At the DFT-PBEsol level, the neutral H interstitial in Y2PdGa7 in P4mm, no. 99 (30-atom simulation cell) shows a density of states within about 0.4 eV of the Fermi energy of 0.299 states/eV per atom.
According to HISS+SOC, the (001) face of Pt2Cu in Pnma, no. 62 (film thickness 8.1 Å) has a density of states within about 0.2 eV of the Fermi energy of 0.530 states/eV per atom.
According to DFT-HSE06, a two-dimensional structure of Pt2Se3Te in C2/m, no. 12 (2 monolayers) has a computed band gap of 0.58 eV.
According to WC, the (110) face of YZrN2 in P4/mmm, no. 123 (film thickness 7.0 Å) has a density of states within about 0.2 eV of the Fermi energy of 0.161 states/eV per atom.